Relaxed structures from a DFT study of Zn on Si's site near the interface of amorphous SiO2 on amorphous InGaZnO4 (model 2)

They can include metastable forms and reference structures, such as a clean host or a free molecule. Learned potentials proposed many of the starting structures, and made any amorphous part.

A periodic cell (Ga20In20O150Si34Zn21, net moment 2 μB), relaxed in r2SCAN:
245
Lattice="11 0 0 0 11 0 0 0 26.7144" pbc="T T T"
O 4.857 2.671 0.023
In 8.174 5.574 0.061
In 0.148 9.124 0.122
O 7.152 1.127 0.244
Zn 10.445 3.559 0.608
O 7.223 3.689 0.578
O 6.56 6.844 0.696
O 7.189 9.397 0.98
Ga 2.597 10.694 0.966
O 9.891 10.544 1.072
Zn 2.804 7.731 1.207
O 10.028 7.851 1.392
Zn 6.178 0.015 1.484
Zn 0.063 6.188 1.469
Zn 2.27 2.744 1.711
O 1.566 9.272 1.723
O 3.941 6.371 1.801
O 4.278 10.981 1.774
O 1.635 0.966 2.05
O 0.966 4.297 1.976
O 8.87 5.408 2.136
O 9.68 2.661 2.153
Zn 10.518 0.895 2.347
In 8.755 9.131 2.425
In 7.849 3.525 2.697
In 5.742 6.681 2.652
O 1.294 6.858 2.884
O 3.446 3.448 2.985
In 2.756 5.381 3.258
O 6.551 2.044 3.368
O 7.451 7.713 3.475
Ga 4.434 10.259 3.49
Ga 1.472 8.568 3.579
O 6.275 10.297 3.619
O 8.88 10.868 3.567
In 10.978 3.654 3.725
O 6.71 5.124 3.723
O 3.388 8.778 3.727
Ga 8.581 6.1 3.864
Zn 4.752 2.481 3.976
Zn 1.888 0.825 4.131
O 0.203 1.685 4.237
O 3.788 0.692 4.456
Ga 7.276 0.71 4.47
O 9.177 4.253 4.527
O 4.38 6.319 4.471
O 0.803 10.031 4.535
O 9.819 7.056 4.78
Zn 10.082 0.212 5.088
O 1.485 4.685 5.079
Zn 6.834 8.718 5.106
Ga 5.687 5.195 5.359
O 1.696 7.813 5.521
Ga 3.63 7.796 5.46
O 8.617 1.421 5.631
O 4.531 3.682 5.599
O 4.979 9.111 5.886
Ga 2.72 3.674 6.128
O 8.181 9.663 6.129
O 6.145 1.007 6.192
In 0.156 6.368 6.168
O 6.576 6.791 6.168
O 2.401 1.846 6.358
O 7.002 4.276 6.436
Ga 1.022 9.501 6.41
In 4.209 0.188 6.492
In 9.018 3.329 6.465
O 10.956 0.034 6.855
O 3.89 6.811 7.055
O 2.631 9.919 7.213
Zn 7.836 0.429 7.29
Zn 6.109 2.735 7.254
O 9.495 5.333 7.288
Ga 7.678 5.853 7.348
Ga 0.878 1.517 7.409
O 10.878 3.054 7.441
Zn 5.513 7.846 7.466
O 10.816 8.397 7.469
Ga 8.988 8.876 7.556
O 2.784 4.184 7.89
O 8.001 2.295 8.131
O 1.02 6.145 8.192
Ga 2.924 6.018 8.367
O 8.135 7.469 8.386
O 4.381 0.653 8.563
Zn 10.985 4.535 8.72
Zn 3.298 2.552 8.841
O 8.347 10.172 8.785
O 5.366 3.088 8.995
O 5.369 8.801 9.046
O 1.638 1.448 9.091
O 7.142 5.281 9.089
In 3.477 9.751 9.139
Ga 0.613 7.864 9.224
O 2.53 7.791 9.553
Ga 8.563 2.718 9.819
O 4.126 5.788 9.809
Ga 8.687 6.189 9.811
Ga 5.607 4.672 9.922
O 0.473 9.615 10.04
Zn 9.799 10.596 10.025
O 9.928 1.531 10.176
O 9.443 4.395 10.188
O 10.293 7.095 10.235
In 7.013 8.956 10.271
In 5.22 1.343 10.418
Ga 0.662 2.018 10.518
O 3.651 2.675 10.823
O 1.013 3.845 10.812
O 3.467 10.632 11.036
O 7.309 2.161 11.09
Ga 3.672 7.119 11.123
O 7.855 7.135 11.184
O 6.064 10.633 11.307
O 8.7 9.749 11.516
Ga 2.711 3.955 11.643
In 1.547 10.146 11.739
O 5.861 4.755 11.759
Zn 10.539 4.679 11.923
O 5.281 7.88 11.862
O 0.894 1.132 12.098
O 2.958 5.721 12.233
In 9.636 7.961 12.243
O 2.689 8.306 12.272
In 7.607 0.411 12.427
Zn 6.896 3.402 12.657
In 4.385 9.673 12.732
O 10.758 6.314 12.843
In 6.667 6.425 12.768
Zn 1.447 7.063 13.147
O 0.294 9.08 13.301
O 2.603 3.439 13.414
O 6.184 1.847 13.484
O 8.068 4.712 13.537
O 10.335 3.436 13.584
O 8.154 7.571 13.833
O 2.422 10.534 13.797
O 8.936 0.642 13.88
In 0.978 2.107 13.9
O 5.536 10.508 14.2
In 3.469 5.101 14.255
O 5.289 6.226 14.433
Si 1.131 9.871 14.485
Si 9.176 4.067 14.562
Si 5.594 1.022 14.759
O 0.163 0.084 15.008
O 2.153 6.521 15.04
O 4.169 1.643 15.245
Si 9.524 10.93 15.166
O 8.347 2.99 15.448
Si 8.159 8.078 15.368
O 9.056 9.409 15.386
O 4.012 8.264 15.564
O 1.646 2.542 15.741
O 9.88 5.002 15.708
Si 5.296 7.284 15.702
O 6.587 8.217 15.771
O 1.437 8.931 15.76
O 6.591 1.139 16.045
Si 2.52 7.77 16.019
Si 3.169 2.5 16.162
O 3.844 4.088 16.221
O 9.169 0.721 16.518
Si 7.989 1.816 16.496
O 8.738 7.129 16.525
O 5.084 6.32 16.99
Si 9.467 5.801 17.055
Si 4.758 4.802 17.431
O 6.118 3.985 17.55
O 2.6 7.45 17.588
O 3.187 2.028 17.69
O 7.98 2.357 18.018
O 8.483 4.968 18.039
O 10.71 6.252 17.996
O 0.739 0.951 18.445
Si 7.451 3.805 18.463
Si 2.064 1.86 18.831
O 4.006 4.754 18.84
Si 2.67 7.914 19.137
O 9.971 9.816 19.1
O 3.033 9.478 19.313
O 1.511 3.272 19.361
Si 10.871 0.116 19.542
Si 10.945 6.615 19.565
O 1.215 7.59 19.734
O 2.947 1.097 19.957
O 7.146 3.813 20.037
O 3.756 7.065 19.974
O 9.719 7.434 20.233
Si 3.96 5.496 20.295
O 9.824 1.048 20.39
O 0.169 5.263 20.408
Si 9.344 8.989 20.381
Si 2.604 10.593 20.422
O 7.733 9.037 20.619
O 1.005 10.545 20.566
Si 1.29 4.141 20.709
O 2.71 4.842 21.084
O 5.342 5.355 21.11
Si 6.579 4.361 21.452
O 9.876 9.838 21.717
Si 9.364 0.424 21.837
O 3.295 10.351 21.826
O 0.745 3.175 21.868
Si 7.3 9.593 22.101
O 7.788 0.169 22.16
O 7.802 5.078 22.221
O 5.98 3.154 22.342
O 5.709 9.527 22.265
O 9.913 1.472 22.92
Si 4.5 10.402 22.87
O 5.04 0.88 23.188
Si 10.86 2.781 23.155
O 7.951 8.67 23.264
Si 5.433 2.371 23.631
O 9.915 4.051 23.566
Si 8.662 5.165 23.602
O 9.394 6.658 23.755
O 0.954 2.19 24.216
O 3.873 9.759 24.195
O 4.068 3.024 24.264
O 1.629 5.633 24.281
Si 9.023 8.318 24.453
O 6.561 2.411 24.808
O 7.731 4.959 24.866
Zn 10.98 6.242 24.897
O 9.069 10.048 24.939
O 3.711 7.204 25.013
O 10.623 8.341 24.976
Si 4.165 8.71 25.366
Si 2.575 6.121 25.465
O 5.77 8.737 25.589
Si 1.022 1.563 25.707
Si 3.665 3.296 25.802
O 8.178 7.74 25.77
O 1.464 0.037 26.089
O 3.397 4.841 26.1
O 10.561 1.875 26.345
Zn 8.937 0.463 26.37
O 2.298 2.493 26.351
Si 6.477 2.528 26.435
O 10.267 5.298 26.524
O 1.619 6.848 26.61
Si 6.877 8.231 26.62
O 3.429 9.197 26.707

A periodic cell (Ga20In20O150Si34Zn21, charge -2), relaxed in r2SCAN:
245
Lattice="11 0 0 0 11 0 0 0 26.7144" pbc="T T T"
O 3.447 9.281 0.001
O 4.852 2.778 0.06
In 0.069 9.225 0.117
O 7.131 1.296 0.342
Zn 10.504 3.709 0.63
O 7.21 3.848 0.552
O 6.603 6.907 0.637
Ga 2.567 10.733 0.997
O 7.07 9.467 1.053
O 9.87 10.655 1.121
Zn 2.831 7.813 1.218
Zn 0.113 6.334 1.379
O 9.997 7.951 1.412
Zn 6.127 0.128 1.465
O 1.553 9.306 1.729
O 4.245 0.063 1.801
Zn 2.295 2.772 1.77
O 3.975 6.449 1.793
O 1.022 4.317 2.002
O 1.618 1.006 2.085
O 8.849 5.486 2.135
O 9.684 2.756 2.166
Zn 10.489 0.977 2.385
In 8.731 9.24 2.405
In 5.792 6.719 2.603
In 7.841 3.619 2.652
O 1.279 6.888 2.948
O 3.488 3.515 3.015
In 2.767 5.442 3.223
O 6.557 2.131 3.375
O 7.446 7.775 3.476
Ga 4.418 10.324 3.503
Ga 1.463 8.612 3.566
O 8.854 10.941 3.595
In 10.986 3.721 3.72
O 6.706 5.176 3.729
O 3.381 8.838 3.745
O 6.247 10.367 3.677
Ga 8.615 6.189 3.851
Zn 4.764 2.533 4.011
Zn 1.86 0.832 4.105
O 0.228 1.774 4.317
O 3.756 0.753 4.474
Ga 7.29 0.79 4.456
O 4.377 6.369 4.475
O 0.817 10.069 4.543
O 9.221 4.363 4.562
O 9.761 7.147 4.885
Zn 10.074 0.304 5.11
O 1.486 4.736 5.131
Zn 6.808 8.798 5.076
Ga 5.688 5.259 5.35
Ga 3.619 7.83 5.456
O 8.585 1.51 5.644
O 1.695 7.856 5.565
O 4.545 3.736 5.651
O 4.956 9.149 5.92
In 0.174 6.387 6.146
O 6.106 1.068 6.207
Ga 2.728 3.728 6.152
O 6.576 6.847 6.183
O 8.134 9.717 6.151
O 7.009 4.336 6.438
Ga 1.014 9.536 6.406
In 4.19 0.23 6.497
O 2.452 1.901 6.462
In 9.018 3.383 6.461
O 10.951 0.061 6.879
O 3.884 6.841 7.066
Zn 6.088 2.797 7.224
O 2.61 9.97 7.239
Zn 7.809 0.489 7.266
Ga 7.674 5.903 7.348
Ga 0.877 1.542 7.414
O 9.491 5.379 7.358
O 10.862 3.069 7.482
Zn 5.501 7.891 7.459
O 10.804 8.437 7.491
Ga 8.983 8.916 7.529
O 2.766 4.215 7.929
O 7.996 2.341 8.138
O 1.018 6.182 8.2
Ga 2.922 6.046 8.371
O 8.129 7.531 8.421
O 4.386 0.651 8.587
Zn 10.988 4.569 8.71
Zn 3.285 2.546 8.823
O 8.348 10.218 8.779
O 5.362 3.105 8.994
O 1.619 1.442 9.112
O 7.131 5.326 9.095
O 5.353 8.781 9.082
In 3.474 9.761 9.136
Ga 0.603 7.878 9.212
O 2.527 7.805 9.574
Ga 8.562 2.74 9.809
O 4.121 5.796 9.819
Ga 8.697 6.198 9.8
Ga 5.603 4.685 9.91
Zn 9.823 10.61 9.981
O 0.477 9.618 10.053
O 9.9 1.54 10.231
O 9.431 4.408 10.214
In 7.065 8.964 10.201
O 10.305 7.095 10.251
In 5.235 1.355 10.399
Ga 0.645 2.021 10.522
O 3.646 2.658 10.827
O 1.002 3.841 10.832
O 3.462 10.625 11.046
O 7.306 2.167 11.087
Ga 3.66 7.121 11.12
O 7.859 7.137 11.188
O 6.08 10.622 11.288
O 8.729 9.741 11.488
Ga 2.709 3.944 11.631
O 5.848 4.745 11.761
In 1.548 10.137 11.751
Zn 10.525 4.669 11.928
O 5.264 7.846 11.886
O 0.874 1.114 12.096
O 2.94 5.714 12.226
In 9.634 7.95 12.237
O 2.683 8.302 12.292
In 7.654 0.413 12.361
Zn 6.859 3.379 12.655
In 4.411 9.659 12.687
In 6.661 6.416 12.753
O 10.741 6.295 12.865
Zn 1.433 7.049 13.134
O 0.286 9.055 13.316
O 2.596 3.433 13.41
O 6.198 1.79 13.466
O 10.314 3.375 13.563
O 8.042 4.659 13.563
O 8.149 7.535 13.84
O 2.387 10.551 13.812
O 8.873 0.493 13.919
In 0.989 2.075 13.887
In 3.474 5.096 14.23
O 5.472 10.462 14.218
O 5.296 6.203 14.444
Si 1.12 9.851 14.499
Si 9.158 3.985 14.554
Si 5.574 0.98 14.732
O 0.135 0.04 15.042
O 2.146 6.498 15.02
O 4.161 1.653 15.19
Si 9.507 10.823 15.199
O 8.352 2.876 15.423
Si 8.161 7.994 15.387
O 9.116 9.283 15.457
O 4.011 8.228 15.592
O 1.632 2.52 15.731
O 9.867 4.892 15.715
Si 5.299 7.255 15.716
O 6.591 8.189 15.785
O 1.447 8.905 15.768
O 6.548 1.08 16.035
Si 2.514 7.729 16.017
Si 3.163 2.487 16.127
O 3.829 4.075 16.198
O 9.116 0.607 16.543
Si 7.96 1.724 16.481
O 8.674 6.986 16.526
O 5.088 6.288 17.003
Si 9.454 5.687 17.062
Si 4.769 4.758 17.407
O 6.139 3.947 17.452
O 3.203 1.989 17.644
O 2.577 7.353 17.574
O 10.724 6.154 17.95
O 7.944 2.267 17.997
O 8.501 4.853 18.078
O 0.798 0.805 18.368
Si 7.415 3.713 18.441
Si 2.088 1.752 18.784
O 4.044 4.658 18.824
O 10.009 9.68 19.044
Si 2.665 7.805 19.128
O 3.074 9.358 19.284
O 1.501 3.127 19.363
Si 10.945 6.499 19.532
Si 10.925 10.976 19.476
O 1.207 7.487 19.721
O 3.012 0.989 19.87
O 6.999 3.659 19.976
O 3.75 6.953 19.956
O 9.686 7.302 20.135
O 9.892 0.937 20.297
O 0.175 5.134 20.34
Si 3.966 5.388 20.289
Si 9.353 8.858 20.334
Si 2.673 10.5 20.378
O 1.074 10.443 20.509
O 7.753 8.933 20.641
Si 1.285 4.023 20.702
O 2.708 4.728 21.049
O 5.331 5.257 21.122
Si 6.515 4.18 21.441
O 9.95 9.708 21.617
Si 9.471 0.289 21.749
O 3.416 10.315 21.758
O 0.764 3.1 21.892
O 7.881 0.136 22.047
Si 7.386 9.563 22.124
O 7.788 4.743 22.189
O 5.818 2.993 22.29
O 5.798 9.506 22.34
O 10.202 1.151 22.853
Si 4.536 10.335 22.901
Si 10.91 2.576 23.166
O 9.66 6.223 23.277
O 8.131 8.746 23.3
O 5.018 0.796 23.358
Si 8.758 4.946 23.512
O 9.765 3.598 23.61
Si 5.375 2.329 23.683
O 3.792 9.628 24.127
O 1.041 2.113 24.245
O 4.021 3.018 24.3
O 1.618 5.758 24.29
Zn 10.9 6.436 24.655
Si 8.981 8.975 24.674
O 6.524 2.487 24.825
O 7.81 5.015 24.802
O 10.531 8.46 24.925
O 3.748 7.183 25.145
O 8.893 10.507 25.067
Si 4.151 8.715 25.392
Si 2.515 6.168 25.518
O 5.754 8.826 25.577
Si 1.036 1.58 25.766
Si 3.632 3.327 25.838
O 8.2 8 25.781
O 1.421 0.041 26.145
O 3.284 4.846 26.143
O 10.618 2.006 26.405
O 2.331 2.457 26.411
Zn 8.967 0.736 26.479
Si 6.465 2.658 26.455
O 10.306 5.401 26.479
Si 6.859 8.341 26.628
In 8.249 5.69 26.682
O 1.617 6.938 26.67

A periodic cell (Ga20In20O150Si34Zn21, charge -1, net moment 1 μB), relaxed in r2SCAN:
245
Lattice="11 0 0 0 11 0 0 0 26.7144" pbc="T T T"
O 4.862 2.827 0.046
In 8.264 5.806 0.103
In 0.053 9.242 0.131
O 7.125 1.352 0.319
O 7.234 3.919 0.518
Zn 10.496 3.7 0.642
O 6.577 6.961 0.678
O 7.061 9.534 1.047
Ga 2.557 10.72 1.018
O 9.86 10.662 1.133
Zn 2.783 7.785 1.227
O 9.927 7.925 1.347
Zn 0.093 6.332 1.426
Zn 6.156 0.226 1.543
O 1.52 9.296 1.743
O 4.251 0.041 1.784
Zn 2.275 2.76 1.779
O 3.949 6.427 1.779
O 0.992 4.313 1.992
O 1.614 0.996 2.094
O 9.659 2.745 2.15
O 8.881 5.487 2.167
Zn 10.475 0.965 2.428
In 8.708 9.236 2.407
In 5.739 6.738 2.643
In 7.836 3.614 2.67
O 1.283 6.893 2.933
O 3.489 3.514 2.987
In 2.756 5.43 3.236
O 6.54 2.09 3.317
O 7.432 7.772 3.479
Ga 4.415 10.313 3.492
Ga 1.464 8.609 3.593
O 8.845 10.931 3.6
In 10.967 3.719 3.727
O 6.698 5.174 3.72
O 3.385 8.822 3.735
O 6.244 10.365 3.673
Ga 8.587 6.184 3.883
Zn 4.751 2.521 3.999
Zn 1.855 0.845 4.144
O 0.197 1.761 4.292
O 3.762 0.743 4.463
Ga 7.276 0.786 4.471
O 4.377 6.366 4.468
O 9.187 4.344 4.553
O 0.817 10.072 4.556
O 9.777 7.139 4.862
Zn 10.056 0.283 5.128
O 1.481 4.728 5.107
Zn 6.811 8.798 5.091
Ga 5.68 5.246 5.358
Ga 3.62 7.828 5.463
O 8.578 1.514 5.637
O 4.53 3.727 5.623
O 1.695 7.85 5.554
O 4.959 9.142 5.915
Ga 2.717 3.713 6.139
O 8.15 9.716 6.149
O 6.108 1.064 6.194
In 0.164 6.394 6.164
O 6.58 6.839 6.172
O 2.414 1.883 6.401
O 6.995 4.327 6.441
Ga 1.01 9.537 6.418
In 4.191 0.224 6.491
In 9.014 3.38 6.47
O 10.942 0.058 6.89
O 3.894 6.821 7.054
Zn 6.098 2.781 7.242
O 2.616 9.958 7.23
Zn 7.817 0.483 7.275
O 9.487 5.376 7.34
Ga 0.871 1.543 7.414
Ga 7.669 5.897 7.352
O 10.867 3.077 7.468
Zn 5.505 7.879 7.461
O 10.807 8.426 7.486
Ga 8.983 8.913 7.541
O 2.771 4.202 7.911
O 8 2.334 8.139
O 1.023 6.17 8.195
Ga 2.927 6.034 8.365
O 8.128 7.521 8.416
O 4.385 0.656 8.574
Zn 10.994 4.56 8.723
Zn 3.295 2.555 8.836
O 8.347 10.212 8.783
O 5.365 3.099 8.999
O 1.631 1.451 9.1
O 7.136 5.317 9.095
O 5.358 8.784 9.071
In 3.479 9.761 9.132
Ga 0.613 7.874 9.217
O 2.534 7.799 9.559
Ga 8.568 2.733 9.815
O 4.125 5.789 9.811
Ga 8.7 6.195 9.803
Ga 5.608 4.679 9.916
O 0.485 9.617 10.046
Zn 9.824 10.603 9.991
O 9.914 1.536 10.212
O 9.439 4.404 10.206
O 10.308 7.091 10.245
In 7.057 8.955 10.216
In 5.23 1.345 10.405
Ga 0.656 2.019 10.517
O 3.649 2.658 10.832
O 1.01 3.842 10.821
O 3.471 10.63 11.037
O 7.312 2.161 11.086
Ga 3.671 7.118 11.112
O 7.866 7.131 11.19
O 6.083 10.619 11.287
O 8.731 9.735 11.491
Ga 2.713 3.946 11.635
In 1.557 10.137 11.746
O 5.852 4.743 11.763
Zn 10.535 4.671 11.925
O 5.277 7.847 11.871
O 0.885 1.115 12.091
O 2.949 5.717 12.222
In 9.641 7.948 12.242
O 2.694 8.302 12.277
In 7.652 0.407 12.368
Zn 6.867 3.377 12.655
In 4.414 9.657 12.686
In 6.669 6.413 12.757
O 10.754 6.296 12.861
Zn 1.443 7.059 13.137
O 0.305 9.051 13.316
O 2.596 3.441 13.414
O 6.204 1.787 13.462
O 10.32 3.382 13.557
O 8.046 4.662 13.563
O 8.162 7.526 13.844
O 2.41 10.543 13.802
O 8.891 0.501 13.91
In 0.988 2.081 13.883
In 3.479 5.107 14.227
O 5.491 10.456 14.209
O 5.303 6.213 14.442
Si 1.14 9.854 14.495
Si 9.164 3.987 14.55
Si 5.583 0.974 14.728
O 0.153 0.046 15.026
O 2.162 6.513 15.029
O 4.169 1.645 15.185
Si 9.526 10.824 15.186
O 8.362 2.875 15.417
Si 8.181 7.994 15.389
O 9.136 9.284 15.442
O 4.032 8.24 15.598
O 1.636 2.516 15.727
O 9.874 4.891 15.717
Si 5.314 7.261 15.717
O 6.613 8.184 15.796
O 1.465 8.921 15.775
O 6.561 1.073 16.029
Si 2.534 7.746 16.023
Si 3.169 2.486 16.112
O 3.837 4.075 16.188
O 9.134 0.603 16.534
Si 7.975 1.715 16.467
O 8.708 7.001 16.538
O 5.096 6.288 17
Si 9.468 5.688 17.064
O 6.148 3.942 17.437
Si 4.779 4.755 17.391
O 3.209 1.995 17.633
O 2.598 7.386 17.587
O 7.962 2.26 17.984
O 10.737 6.137 17.97
O 8.507 4.857 18.079
O 0.8 0.802 18.364
Si 7.428 3.704 18.414
Si 2.087 1.76 18.762
O 4.062 4.652 18.817
Si 2.686 7.817 19.144
O 10.028 9.668 19.054
O 1.488 3.139 19.337
O 3.102 9.364 19.339
Si 10.966 6.497 19.541
Si 10.939 10.972 19.476
O 1.226 7.486 19.733
O 3.007 1.016 19.862
O 7.011 3.636 19.957
O 3.766 6.947 19.966
O 9.71 7.292 20.172
O 9.897 0.928 20.3
Si 3.98 5.38 20.276
Si 9.365 8.852 20.338
O 0.189 5.144 20.385
Si 2.688 10.533 20.397
O 1.086 10.458 20.524
O 7.763 8.921 20.646
Si 1.303 4.016 20.686
O 2.729 4.708 21.042
O 5.347 5.239 21.119
Si 6.495 4.125 21.405
O 9.956 9.697 21.628
Si 9.473 0.275 21.744
O 3.441 10.423 21.782
O 0.784 3.082 21.878
O 7.884 0.13 22.047
Si 7.381 9.558 22.12
O 7.79 4.641 22.194
O 5.8 2.951 22.266
O 5.794 9.501 22.341
O 10.197 1.141 22.857
Si 4.553 10.35 22.926
Si 10.963 2.528 23.147
O 8.127 8.745 23.305
O 9.538 6.216 23.437
O 5.106 0.769 23.454
Si 8.746 4.808 23.485
O 9.819 3.587 23.601
Si 5.388 2.33 23.692
O 3.768 9.633 24.12
O 1.073 2.086 24.238
O 4.016 2.991 24.289
O 1.542 5.791 24.264
Si 8.944 8.996 24.694
O 6.554 2.629 24.804
O 7.879 5.139 24.801
Zn 10.871 6.452 24.812
O 10.484 8.445 24.941
O 3.711 7.184 25.107
O 8.88 10.525 25.082
Si 4.105 8.717 25.389
Si 2.481 6.173 25.483
O 5.705 8.839 25.594
Si 1.037 1.567 25.771
Si 3.621 3.321 25.824
O 8.142 8.017 25.783
O 3.24 4.841 26.078
O 1.396 0.029 26.156
O 10.611 2.025 26.369
O 2.337 2.438 26.411
Si 6.474 2.722 26.449
Zn 8.959 0.754 26.505
O 10.269 5.403 26.476
O 1.575 6.923 26.643
Si 6.816 8.395 26.651
O 3.379 9.253 26.709

A periodic cell (Ga20In20O150Si34Zn21, net moment 2 μB), relaxed in r2SCAN:
245
Lattice="11 0 0 0 11 0 0 0 26.7144" pbc="T T T"
O 4.865 2.794 0.057
In 8.247 5.79 0.092
In 0.04 9.293 0.102
O 7.132 1.341 0.335
O 7.231 3.907 0.526
Zn 10.495 3.712 0.632
O 6.572 6.957 0.684
O 7.097 9.528 1.045
Ga 2.558 10.729 1.028
Zn 2.774 7.811 1.223
O 9.877 10.69 1.211
O 9.946 7.958 1.345
Zn 0.1 6.349 1.407
Zn 6.149 0.191 1.523
O 1.504 9.316 1.74
O 4.251 0.046 1.787
Zn 2.284 2.783 1.766
O 3.935 6.453 1.789
O 0.99 4.335 1.983
O 1.645 1.016 2.129
O 9.663 2.753 2.137
O 8.884 5.496 2.159
Zn 10.567 1.008 2.42
In 8.714 9.235 2.433
In 5.734 6.747 2.644
In 7.836 3.616 2.673
O 1.256 6.914 2.921
O 3.47 3.526 3.005
In 2.743 5.452 3.236
O 6.55 2.108 3.358
O 7.434 7.781 3.48
Ga 4.408 10.318 3.493
Ga 1.437 8.634 3.59
O 8.817 10.923 3.647
In 10.96 3.753 3.721
O 6.696 5.186 3.716
O 3.355 8.845 3.742
O 6.24 10.361 3.662
Ga 8.575 6.182 3.88
Zn 4.753 2.538 3.998
O 0.155 1.766 4.245
Zn 1.874 0.924 4.255
O 3.795 0.75 4.483
Ga 7.248 0.779 4.495
O 9.166 4.33 4.543
O 4.369 6.377 4.463
O 0.773 10.099 4.564
O 9.781 7.137 4.835
Zn 10.057 0.254 5.11
O 1.466 4.748 5.087
Zn 6.818 8.787 5.106
Ga 5.67 5.249 5.355
Ga 3.603 7.837 5.458
O 1.674 7.869 5.536
O 4.52 3.731 5.622
O 8.614 1.481 5.659
O 4.961 9.14 5.904
Ga 2.698 3.721 6.119
O 6.149 1.058 6.197
In 0.143 6.41 6.176
O 6.567 6.835 6.17
O 8.155 9.709 6.161
O 2.325 1.893 6.289
O 6.991 4.322 6.43
Ga 0.998 9.541 6.428
In 4.235 0.186 6.494
In 9.01 3.395 6.475
O 10.924 0.075 6.873
O 3.873 6.826 7.04
Zn 6.097 2.786 7.249
O 2.612 9.967 7.215
Zn 7.845 0.472 7.31
O 9.477 5.387 7.321
Ga 0.852 1.563 7.407
Ga 7.659 5.897 7.353
O 10.854 3.096 7.467
Zn 5.49 7.865 7.467
O 10.8 8.431 7.487
Ga 8.971 8.905 7.568
O 2.762 4.195 7.892
O 7.989 2.334 8.131
O 1.015 6.168 8.188
Ga 2.917 6.034 8.358
O 8.109 7.512 8.418
O 4.375 0.669 8.552
Zn 3.301 2.573 8.841
Zn 0.002 4.559 8.75
O 8.339 10.205 8.799
O 5.359 3.099 8.997
O 5.349 8.812 9.049
O 1.642 1.465 9.07
O 7.136 5.3 9.087
In 3.459 9.768 9.132
Ga 0.609 7.876 9.225
O 2.529 7.798 9.545
Ga 8.568 2.723 9.818
O 4.128 5.795 9.791
Ga 8.692 6.187 9.808
Ga 5.606 4.68 9.919
O 0.482 9.624 10.04
Zn 9.804 10.594 10.03
O 9.929 1.532 10.167
O 9.435 4.398 10.199
O 10.297 7.093 10.236
In 7.019 8.933 10.249
In 5.221 1.34 10.409
Ga 0.665 2.014 10.503
O 3.645 2.664 10.824
O 1.008 3.845 10.791
O 3.462 10.641 11.028
O 7.31 2.147 11.078
Ga 3.675 7.116 11.105
O 7.861 7.116 11.192
O 6.066 10.618 11.284
O 8.707 9.722 11.505
Ga 2.703 3.951 11.632
In 1.551 10.137 11.746
O 5.848 4.74 11.758
O 5.289 7.859 11.844
Zn 10.533 4.663 11.925
O 0.889 1.12 12.079
O 2.958 5.717 12.213
In 9.634 7.94 12.251
O 2.699 8.301 12.259
In 7.616 0.389 12.399
Zn 6.874 3.376 12.645
In 4.399 9.657 12.692
O 10.764 6.295 12.843
In 6.667 6.405 12.765
Zn 1.448 7.061 13.138
O 0.312 9.046 13.309
O 2.578 3.443 13.403
O 6.193 1.798 13.457
O 8.047 4.667 13.544
O 10.316 3.391 13.55
O 8.162 7.517 13.844
O 2.421 10.526 13.791
O 8.922 0.529 13.879
In 0.971 2.082 13.882
In 3.47 5.099 14.231
O 5.521 10.461 14.184
O 5.292 6.216 14.43
Si 9.159 3.997 14.544
Si 1.147 9.848 14.491
Si 5.583 0.977 14.726
O 0.164 0.05 15.008
O 2.162 6.517 15.022
O 4.161 1.627 15.177
Si 9.532 10.839 15.164
O 8.351 2.885 15.402
Si 8.182 8.002 15.386
O 9.122 9.304 15.408
O 4.031 8.243 15.594
O 1.635 2.513 15.72
O 9.863 4.904 15.709
Si 5.311 7.259 15.712
O 6.612 8.178 15.79
O 1.464 8.921 15.773
O 6.565 1.076 16.021
Si 2.534 7.746 16.024
Si 3.167 2.475 16.108
O 3.838 4.062 16.178
O 9.143 0.618 16.512
Si 7.979 1.724 16.458
O 8.73 7.028 16.539
O 5.09 6.278 16.988
Si 9.466 5.699 17.062
O 6.145 3.932 17.436
Si 4.777 4.746 17.386
O 3.209 1.983 17.628
O 2.598 7.383 17.585
O 7.976 2.269 17.974
O 10.739 6.13 17.971
O 8.492 4.874 18.069
O 0.805 0.789 18.362
Si 7.43 3.708 18.408
Si 2.09 1.751 18.758
O 4.057 4.645 18.809
Si 2.69 7.81 19.143
O 10.028 9.662 19.062
O 1.488 3.13 19.329
O 3.106 9.356 19.34
Si 10.97 6.489 19.542
Si 10.947 10.964 19.477
O 1.231 7.475 19.734
O 3.011 1.01 19.861
O 7.02 3.63 19.953
O 3.772 6.939 19.962
O 9.717 7.284 20.181
O 9.908 0.925 20.303
Si 3.979 5.372 20.27
Si 9.372 8.844 20.345
O 0.187 5.134 20.387
Si 2.693 10.528 20.395
O 1.092 10.451 20.528
Si 1.305 4.007 20.677
O 7.771 8.909 20.667
O 2.728 4.7 21.037
O 5.344 5.223 21.116
Si 6.496 4.116 21.397
O 9.962 9.693 21.636
Si 9.483 0.272 21.742
O 3.45 10.421 21.781
O 0.791 3.069 21.872
O 7.893 0.134 22.054
Si 7.391 9.565 22.129
O 7.788 4.641 22.192
O 5.814 2.94 22.27
O 5.806 9.496 22.357
O 10.2 1.132 22.867
Si 4.558 10.343 22.926
Si 10.967 2.522 23.137
O 8.138 8.784 23.34
O 9.541 6.21 23.436
O 5.108 0.759 23.47
Si 8.75 4.798 23.474
O 9.829 3.584 23.598
Si 5.396 2.321 23.691
O 3.772 9.621 24.119
O 1.072 2.09 24.242
O 4.027 2.988 24.295
O 1.568 5.743 24.299
Si 8.98 8.966 24.715
O 6.56 2.615 24.813
O 7.898 5.123 24.802
Zn 10.895 6.425 24.791
O 10.512 8.391 24.948
O 3.718 7.181 25.134
O 9.019 10.473 25.199
Si 4.109 8.72 25.395
Si 2.507 6.153 25.512
O 5.708 8.85 25.615
Si 1.037 1.576 25.768
Si 3.635 3.31 25.828
O 8.149 7.989 25.787
O 3.281 4.831 26.11
O 1.386 0.038 26.173
O 10.615 2.025 26.386
O 2.337 2.441 26.416
Si 6.474 2.706 26.453
O 10.273 5.425 26.49
Zn 8.963 0.775 26.556
O 1.59 6.892 26.667
Si 6.827 8.386 26.653
O 3.372 9.268 26.708
